[DD-RSH-CAM] GaAl7N8 in Cm, #8, sodium at the gallium position, alloy with ordered site occupancies (remark: this charge state isn't settled): distance between Na and its nearest neighbor N in the +1 charge state = 2.19 Å, off-center displacement of Na (charge state +1) = 0.11 Å, distance between Na and its nearest neighbor N in the -1 charge state = 2.15 Å, off-center displacement of Na (charge state -1) = 0.03 Å, distance between Na and its nearest neighbor N in the -2 charge state = 2.16 Å, off-center displacement of Na (charge state -2) = 0.01 Å
[r2SCAN+rVV10] Zr(NMe2)4 adsorbed on Si0.5Ge0.5(100)-(2×1), with one H on each dimer atom, undissociated, 0.82 molecules/nm² (remark: one random arrangement of the alloy): closest-contact distance between adsorbate Zr and surface H atoms not bonded to each other = 3.17 Å, largest Δr(Zr–N) upon adsorption = 0.012 Å
[PBEsol on HSE06 geometries] monoclinic HfO2, manganese at the hafnium position, q = +1, S = 2, approximate C1 symmetry (remark: the ground state is unsure): total hafnium spin population = 0.02 electrons, total manganese spin population = 2.77 electrons, total oxygen spin population = 1.22 electrons
[PBEsol ΔSCF on r2SCAN+rVV10 geometries] adsorbate-free Mo(110), B atom (bonded to 3 Cl, and to 3 Mo of the surface) of intact adsorbed BCl3, surface coverage 0.89 nm⁻² (remark: not checked against measurements; at best metastable, as a reacted form is lower): EB(B 1s) + Φ(adsorbate-free surface) − EB(B 1s of B bonded to 3 Cl in gas-phase BCl3) = -3.32 eV
[PBEsol ΔSCF on r2SCAN+rVV10 geometries] a-SiO2 (4.1 OH/nm²), C atom (in C3H7Cl2Si; bonded to 2 H, C and Si) of the adsorbed product of the step O-H* + Si(nPr)Cl3 → O-Si(nPr)Cl2* + HCl, surface coverage 0.69 nm⁻² (remark: not checked against measurements; one small patch, and a learned potential made the glass; the surface is metastable, as it has a lower form; the product may have lower forms): core-level C 1s binding-energy shift (relative to C bonded to 2 H, C and Si in gaseous Si(nPr)Cl3) = -0.57 eV
[LAK on r2SCAN geometries] non-crystalline InGaZnO4, O atom (neighbours Ga at 2.05 Å (which has 6 O), In at 2.11 Å (6 O), In at 2.15 Å (3 O), In at 2.25 Å (5 O); 2.14 Å from the defect) at an O vacancy (charge 0; the missing O was bonded to 3 In and 1 Ga; nearest metals In at 1.7 Å, In at 2.2 Å, Ga at 2.2 Å, In at 2.3 Å and Ga at 3.5 Å) (remark: such values missed their lab check; a learned potential made the glass; it may ionize in a larger cell): ¹⁷O QCC (C_Q) = 0.94 MHz, EFG asymmetry parameter η = 0.30
[PBEsol + Landauer transport] N interstitial at the Σ3 (112)[1-10] symmetric tilt grain boundary of CsCl-type NiAl, areal solute density 2.49 atoms/nm² (remark: the same calculation in r2SCAN missed its lab check on pure metals' clean boundaries): RA_doped − RA_clean = 0.404 fΩ m², specific resistance = 0.685 fΩ m², 1 − T̄ (T̄ = mean electron transmission probability) = 41.8 %, Landauer conductance per unit cross-sectional area = 0.6112 ×10¹⁵ S/m²
[r2SCAN+rVV10//rev-vdW-DF2] the reaction CH2NH2* → CH2NH* + H* on Mo/N-terminated β-Mo2N(001) (remark: the same calculation in rev-vdW-DF2 missed its lab check; the program warned about an electronic state): barrier height from the adsorbed reactant to the transition state = 1.12 eV
[HSE06 on r2SCAN+rVV10 geometries] a free-standing (111) film of 2 cation layers cut from polar orthorhombic (Pca21) ZrO2, polar axis c, with 1 × (F⁻ added on the positive face and O replaced by F on the negative face) per 46 Å² cell (remark: not checked against measurements; the k-mesh can miss a band edge): ionization energy (IE) of the surface toward which the polarization points = 8.34 eV, ionization potential of the negatively polarized surface = 7.71 eV, EA (positive polar face) = 3.00 eV, χ (P⁻ surface) = 2.37 eV, calculated VBM–CBM gap (counting any surface states) = 5.34 eV
[r2SCAN with HSE06 band edges] HfZrO4 in P-1, #2, phosphorus at the oxygen position, chemically ordered alloy, 2i lattice site, neighbour shell of 1 Hf, 2 Zr and 1 O with mean radius 2.20 Å (remark: an unsure finite-size correction; the host's gap may be too narrow; this method missed its lab check): transition level ε(5+/3+) measured from the VBM = 2.45 eV, transition level ε(5+/3+) measured down from the CBM = 2.93 eV
[r2SCAN+rVV10] H-covered Si(001)-2×1, strained by +1.5% in its plane, reaction H* + H* → H2(g) (recombinative desorption) at neighbouring atoms of two dimers in one row (Si-H and Si-H), 2.44 nm² cell: ZPE correction to the barrier = -0.10 eV, ΔZPE of reaction (to separated products) = -0.16 eV
[r2SCAN meta-GGA] anatase TiO2, carbon at the titanium position (remark: this charge state isn't settled): net atomic charge of C from Bader analysis, defect charge state +4 = 2.37 e, net atomic charge of C from Bader analysis, defect charge state +3 = 2.37 e, net atomic charge of C from Bader analysis, defect charge state 0 = 2.37 e
[RPBE on r2SCAN geometries] Al at an Ru site in a-Ru37Ta37N26, site-averaged (remark: not checked against measurements; a learned potential made the glass; only 1 site gave a value; sites were chosen for an easy hop of the host's atom): binding energy of the solute–V_Ru pair at neighbouring sites (positive = bound) = 0.29 eV, jump barrier into an adjacent ruthenium vacancy = 1.54 eV, Q − Q_self for the vacancy hop, with Ru as the self-diffusing atom (barrier difference less binding) = -0.73 eV
[scalar-relativistic ωB97M-V] an isolated pair of neutral He and Li atoms, lowest electronic state found, relative to the separate atoms (remark: not checked against measurements): interaction potential at an internuclear distance of 0.05 Å = 1366.8 eV, interaction potential at an internuclear distance of 0.07 Å = 890.9 eV, interaction potential at an internuclear distance of 0.1 Å = 548.2 eV, interaction potential at an internuclear distance of 0.125 Å = 397.5 eV, interaction potential at an internuclear distance of 0.15 Å = 303.0 eV, interaction potential at an internuclear distance of 0.2 Å = 195.1 eV
[r2SCAN+rVV10] tetragonal (P42/nmc) phase of ZrO2 doped with Sr on 6.25% of cation sites, with 3.12% of the O sites vacant for charge compensation, epitaxial constraint: polar phase (001), biaxial strain -2%, orientation of lowest energy for this phase, 1 SQS, Zr30Sr2O62: V per cation = 33.28 Å^3, mean in-plane stress (tensile positive) = -6.7 GPa
[transition-state theory on rev-vdW-DF2//r2SCAN+rVV10] a-Al2O3 (7.2 OH/nm²), Mo(C6H6)2 adsorbed on a full inhibitor layer of (dimethylamino)trimethylsilane (bound by SiMe3(NMe2) + H* → SiC3H9* + C2H7N; 2.7 per nm²), 1.11 nm² of surface per supercell (remark: not checked against measurements; a structure isn't fully relaxed; one patch of a glass that a learned potential made; the slab has a lower form; with estimated vibrations): Arrhenius activation energy Ea,des for desorption of the intact molecule, T = 250 °C = 0.43 eV, log10(k_des/s⁻¹) for molecular desorption at 150 °C = 11.3, log10(k_des/s⁻¹) for molecular desorption at 250 °C = 12.3, log10(k_des/s⁻¹) for molecular desorption at 350 °C = 12.9
[r2SCAN+rVV10] Ar/h-BN (one atom on a free-standing monolayer with a single B vacancy), noncovalently adsorbed: total m_spin = 1 μ_B, size of the largest atomic moment that opposes the main one (in its PAW sphere) = 0.55 μB, size of the largest atomic moment (in its PAW sphere) = 0.61 μB
[ωB97M-V//ωB97X-D3(BJ)] gaseous RuH2Cl, name: chlorodihydridoruthenium: proportion of Ru 4d character in the extra electron's orbital in the optimised anion structure = 69 %, proportion of Ru 5s character in the extra electron's orbital in the optimised anion structure = 24 %, proportion of Cl 3p character in the extra electron's orbital in the optimised anion structure = 5 %, RMS radius of the excess-electron orbital in the relaxed anion = 1.5 Å
[ωB97M-V/SMD//B3LYP-D4] the first transition state in the aqueous cleavage of the Si-O bond of Si(OH)3-OSi(OH)3 (a cluster model of SiO2) by water (helped by H2PO4⁻), 3 further explicit waters, etchant at 1 mol/L, associative path; at this point: Si-O forms and H transfer: Wiberg bond order between the central Si and the leaving O = 0.64, IAO partial charge of the central Si = 1.88 e, IAO partial charge of the leaving oxygen atom = -1.03 e, Si-O Wiberg bond order (forming bond) = 0.45
[HSE06 hybrid DFT] beta-Si3N4 in P63/m, interstitial Au, in the lowest form on its migration path (remark: not checked against measurements): relaxation volume for q = -1, EF at the VBM = 5.1 Å^3, relaxation volume in charge state -1 with the Fermi level at the conduction band minimum = 2.9 Å^3
[RPBE//rev-vdW-DF2] H atom transfer from adsorbed CH3NH2 to the Al-terminated Al3Ti(110) surface, leaving CH2NH2* (remark: not checked against measurements): reaction energy for separately adsorbed reactants and products = 0.57 eV
[rev-vdW-DF2//r2SCAN+rVV10] HfCl4 adsorbed on bare zinc-blende ZnS(110), undissociated, 0.82 molecules/nm² (remark: the same calculation in r2SCAN+rVV10 missed its lab check): adsorption energy E_ads (negative = exothermic) = -1.05 eV
[DFT (PBEsol)] Y-doped wurtzite AlN with Y on 8.33% of cation sites, (0001) monodomain film, in-plane biaxial strain +2%, a single quasi-random Al44Y4N48 configuration (remark: the same calculation in r2SCAN+rVV10 missed its lab check): piezoelectric strain coefficient d33,f of a clamped thin film, normal to the film plane = 8.77 pm/V
[DFT (PBEsol)] rutile TiO2 with 2 La for Ti and 2 F for O in 8 formula units, lowest arrangement found, stress-free, space group P1 (remark: not checked against measurements; the rutile cell is partly reconstructed): ω_min of the optical phonons at Γ (24-atom cell, nonanalytic term excluded) = 91 1/cm, ω_max(Γ) (optical modes, 24-atom cell, no LO-TO splitting) = 797 1/cm
[RPBE on rescaled r2SCAN geometries] Ru in P63/mmc, Br trapped at a vacancy, Br next to 12 Ru, including the vacancy's formation, Br taken from HBr with release of H2 (remark: not checked against measurements): E_sol (no ZPE) = 4.60 eV, dissolution energy with r2SCAN zero-point correction = 4.60 eV
[HSE06 hybrid DFT] vacancy-compensated Ni-doped Pca2₁ Hf0.5Zr0.5O2, Ni on 9.38% of cation sites and vacancies on 4.69% of O sites, zero pressure, one Zr15Hf14Ni3O61 SQS (remark: not checked against measurements): unit-cell parameter a = 5.219 Å, unit-cell dimension along the b axis = 5.044 Å, lattice parameter c = 5.075 Å
[r2SCAN+rVV10] Hf0.5Zr0.5O2:Gd,F (P21/c monoclinic) with 3.12% cation-site Gd and 1.56% anion-site F, zero pressure, one Zr16Hf15GdO63F SQS (remark: not checked against measurements): bulk modulus K (VRH) = 177 GPa, Hill shear modulus, GH = 96 GPa
[LAK on r2SCAN geometries] amorphous In-Zn oxide (In:Zn = 1:3), O atom (bonded to 2 In and 2 Zn; 2.78 Å from the defect) at an O vacancy (charge 0; the missing O was bonded to 2 In and 2 Zn; nearest metals In at 1.7 Å, Zn at 2.3 Å, In at 2.5 Å, Zn at 2.6 Å and Zn at 3.1 Å) (remark: such values missed their lab check; a learned potential made the glass; it may ionize in a larger cell; includes a lasting rearrangement of the glass; the sign means little, as η is near 1): ¹⁷O QCC (C_Q) = 3.45 MHz
[PBE0-D3(BJ)] gaseous [Sc(OEt)3]2: molecular dipole = 0.01 D, E_HOMO = -7.08 eV, calculated HOMO/LUMO gap, ΔEH-L = 6.43 eV, ZPVE = 1105.8 kJ/mol, standard molar entropy S°_m(298 K) = 832 J/(mol K), harmonic wavenumber of the strongest infrared band = 1211 1/cm
[LAK + Boltzmann transport with a constant mean free path] TaTe4 in P4/mcc, #124, DFT-r2SCAN optimised crystal structure (remark: the same calculation in r2SCAN missed its lab check; without dispersion, so weakly bound layers or chains may lie too far apart; so anisotropic that a polycrystal's value can lie far from the mean): apparent carrier concentration from the magnitude of the mean Hall coefficient at 295 K = 0.475 ×10²² cm⁻³, Hall mobility μH at 295 K per nanometer of mean free path = 3.16 cm²/(V s)
[r2SCAN+rVV10//rev-vdW-DF2] Cl atom transfer from adsorbed SiHCl2 to the Si-terminated Mo3Si(110) surface, leaving SiHCl* (remark: the same calculation in rev-vdW-DF2 missed its lab check): barrier height from the adsorbed reactant to the transition state = 0.18 eV
[LAK on r2SCAN geometries] 4H-SiC (P63mc) with As on 6.25% of the Si sites (3.0×10²¹ cm⁻³), periodic array of neutral dopants, site beside 4 C (quasi-cubic), at the undoped r2SCAN lattice, site symmetry 3m, no spin-orbit coupling (remark: the same calculation in HSE06 missed its lab check; another form is close in energy, and other methods may prefer it): electron optical mass = 0.533 mₑ, bare free-carrier plasmon energy = 2.80 eV